Calculated properties

formula, functional, remark, thermodynamic threshold (T = 0 K) [eV]
the gas-phase dissociative ionization e⁻ + Ga(allyl) → Ga⁺ + allyl + 2 e⁻, PBE0-D3(BJ)//ωB97X-D3(BJ), not checked against measurements, 8.27